{"compound": "CaIrSn3", "space_group": "I4mm", "method": "r²SCAN", "average DOS within approximately ±0.4 eV of the Fermi level [states/eV per atom]": 0.393}
{"compound": "Ni4Al2Si5Ge", "space_group": "P1", "method": "HSE", "average DOS within approximately ±0.4 eV of the Fermi level [states/eV per atom]": 0.159, "ΔE_mix vs. C2221 Ni2AlGe3 and C2221 Ni2AlSi3 [meV per atom]": 4.657}
{"compound": "NbMoO5 (niobium molybdenum oxide)", "space_group": "P4/nmm, #129", "system": "F atom occupying an O lattice site (F_O) (next to 1 Nb), 1-in-20 replacement", "method": "GGA-PBEsol", "average DOS within approximately ±0.4 eV of the Fermi level [states/eV per atom]": 0.347}
{"compound": "Hf2Zr4GaSb2 (hafnium zirconium gallium antimonide)", "space_group": "Amm2, #38", "method": "BEEF-vdW", "average DOS within approximately ±0.4 eV of the Fermi level [states/eV per atom]": 0.458, "ΔE_mix vs. P-62m Hf6GaSb2 and P-62m Zr6GaSb2 [meV per atom]": -27.56}